First-principles data

r²SCAN gives a neutral O interstitial in SrRhCoO6 (P312) (27-atom cell) an average DOS within approximately ±0.4 eV of the Fermi level of 0.358 states/eV per atom, a spin polarisation near the Fermi level of -51.00 %, a total magnetic moment per cell of 9.999 Bohr magnetons and a maximum local spin moment of 1.059 Bohr magnetons.
HSE gives the (11-20) rhombohedral CsLaTe2 surface (R3m, No. 160) (4.7-Å-thick slab) a CBM depth below vacuum of 2.26 eV.